DFT results

HSE06 gives a native O interstitial in monoclinic HfO2 (charge -1, spin 1/2, about C1 symmetry, nucleus: Hf with 8 O at 2.05 to 2.37 Å, 2.35 Å from the atom with the most spin) (remark: this charge is never the stable one; the isotropic part lacks core polarization) a principal ¹⁷⁷Hf hyperfine value (smallest in size) of -7.81 MHz, a principal ¹⁷⁷Hf hyperfine value (middle in size) of -8.42 MHz and a principal ¹⁷⁷Hf hyperfine value (largest in size) of -8.60 MHz. HSE06 predicts that Si on Hf's site in HfSiO4 (space group I41/amd) (charge -1, spin 1/2, about C1 symmetry, nucleus: Hf with 8 O at 2.07 to 2.27 Å, 6.85 Å from the atom with the most spin) (remark: the isotropic part lacks core polarization) has a principal ¹⁷⁷Hf hyperfine value (smallest in size) of 2.11 MHz, a principal ¹⁷⁷Hf hyperfine value (middle in size) of 2.16 MHz and a principal ¹⁷⁷Hf hyperfine value (largest in size) of 2.51 MHz. HSE06 gives an O monovacancy in hafnium zirconium oxide (HfZrO4) (space group Pc) (polar orthorhombic phase, Hf and Zr in alternate (001) planes, charge -1, spin 1/2, on the O site with 2 Hf and 2 Zr at a mean 2.19 Å, about C1 symmetry, nucleus: Hf with 7 O at 2.04 to 2.23 Å, 3.93 Å from the atom with the most spin) (remark: hardly checked against measurements for such a metal; the isotropic part lacks core polarization) a principal ¹⁷⁷Hf hyperfine value (smallest in size) of 7.35 MHz, a principal ¹⁷⁷Hf hyperfine value (middle in size) of 7.47 MHz and a principal ¹⁷⁷Hf hyperfine value (largest in size) of 8.50 MHz. HSE06 predicts that an interstitial Hf atom in Si (charge +2, spin 1, about C3v symmetry, nucleus: Hf with 10 Si at 2.52 to 2.85 Å, part of the defect and with the most spin) (remark: hardly checked against measurements for such a metal; the ground state is unsure; the orbital term is left out, and may be large; the isotropic part lacks core polarization) has a principal ¹⁷⁷Hf hyperfine value (smallest in size) of -1.60 MHz, a principal ¹⁷⁷Hf hyperfine value (middle in size) of -1.60 MHz and a principal ¹⁷⁷Hf hyperfine value (largest in size) of -8.12 MHz.